When RhMn2 (space group Cmcm) is calculated with the RPA on a reaction (on r2SCAN's orbitals), the energy to give off solid Mn by the RPA is 0.26 eV per Mn atom.